Calculated properties

When the (110) facet of rock-salt ScN [Fm3̄m] (11.1 Å thick film) is calculated with PBEsol, the mean NN distance is 2.153 angstrom, the distance between the top and bottom atomic planes of the slab is 9.275 angstrom and the minimum nearest-neighbour distance is 2.099 angstrom.
When the (100) surface of ZrO2 [Pca21] (10.5 Å film) is calculated with PBEsol, the mean NN distance is 2.022 angstrom, the distance between the top and bottom atomic planes of the slab is 9.765 angstrom and the minimum nearest-neighbour distance is 2.011 angstrom.
When a (100)-oriented film of Al₂Cu (around 13 angstroms thick, outermost copper swapped out for ruthenium) is calculated with PBE, the mean NN distance is 2.585 angstrom, the height difference Δz between the highest and lowest atoms is 11.48 angstrom and the separation between a replacement atom and the closest atom in the rest of the thin film is 2.534 angstrom.
When the (110) facet of tetrataenite (NiFe) (5.2 Å thick film) is calculated with PBEsol, the mean NN distance is 2.439 angstrom, the distance between the top and bottom atomic planes of the slab is 3.455 angstrom and the minimum nearest-neighbour distance is 2.428 angstrom.
When a (001) film of MgCuAl2 (about 11 Å thick, with In for the outermost Al) is calculated with PBEsol, the mean NN distance is 2.578 angstrom, the height difference Δz between the highest and lowest atoms is 10.43 angstrom and the separation between a replacement atom and the closest atom in the rest of the thin film is 2.724 angstrom.
When the (001) surface of TiMo2Si6 [C222] (19.4 Å film) is calculated with PBEsol, the mean NN distance is 2.507 angstrom, the distance between the top and bottom atomic planes of the slab is 17.38 angstrom and the minimum nearest-neighbour distance is 2.434 angstrom.
When the (110) surface of rock-salt SrSe [Fm-3m] (11.0 Å film) is calculated with r2SCAN, the mean NN distance is 3.063 angstrom, the distance between the top and bottom atomic planes of the slab is 8.860 angstrom and the minimum nearest-neighbour distance is 3.012 angstrom.
When the (112̄0) facet of SnGe₄C [P3m1] (7.8 Å thick film) is calculated with PBE, the mean NN distance is 2.275 angstrom, the distance between the top and bottom atomic planes of the slab is 6.960 angstrom and the minimum nearest-neighbour distance is 1.920 angstrom.
When the (110) facet of TaMnIrAl [F4̄3m] (8.5 Å thick film) is calculated with LDA (remark: doubtful), the mean NN distance is 2.528 angstrom, the distance between the top and bottom atomic planes of the slab is 6.668 angstrom and the minimum nearest-neighbour distance is 2.456 angstrom.
When the (112̄0) facet of In₂PSb [P3m1] (4.4 Å thick film) is calculated with PBE, the mean NN distance is 2.595 angstrom, the distance between the top and bottom atomic planes of the slab is 3.208 angstrom and the minimum nearest-neighbour distance is 2.518 angstrom.
We ran PBEsol on the (010) facet of IrPtGeSi [P2₁/m] (7.2 Å thick film) and found that its mean NN distance is 2.377 angstrom, its distance between the top and bottom atomic planes of the slab is 5.652 angstrom and its minimum nearest-neighbour distance is 2.325 angstrom.
We ran r2SCAN on the (112̄0) facet of LaYO₃ [P3̄m1] (3.8 Å thick film) and found that its mean NN distance is 2.183 angstrom, its distance between the top and bottom atomic planes of the slab is 2.128 angstrom and its minimum nearest-neighbour distance is 2.121 angstrom.
When the (11-20) surface of NiAs-type CrSb [P63/mmc] (8.0 Å film) is calculated with PBE, the mean NN distance is 2.698 angstrom, the distance between the top and bottom atomic planes of the slab is 6.292 angstrom and the minimum nearest-neighbour distance is 2.681 angstrom.
We ran PBEsol on the (110) surface of YCu [Pm-3m] (9.7 Å film) and found that its mean NN distance is 2.801 angstrom, its distance between the top and bottom atomic planes of the slab is 7.418 angstrom and its minimum nearest-neighbour distance is 2.782 angstrom.
When a (100)-oriented film of Ag₃Sn (around 7 angstroms thick, outermost silver swapped out for palladium) is calculated with PBEsol, the mean NN distance is 2.765 angstrom, the height difference Δz between the highest and lowest atoms is 4.851 angstrom and the separation between a replacement atom and the closest atom in the rest of the thin film is 2.719 angstrom.
We ran PBEsol on the (110) facet of D03 Fe₃Si (5.9 Å thick film) and found that its mean NN distance is 2.391 angstrom, its distance between the top and bottom atomic planes of the slab is 3.997 angstrom and its minimum nearest-neighbour distance is 2.377 angstrom.